Cd₅HgS₃Te₃ in #156, antimony at the tellurium position (Sb_{Te}) (site 2 of 3), 1 of 9 replaced by PET-OMat-S (machine-learned potential) → substitution energy 1.44 eV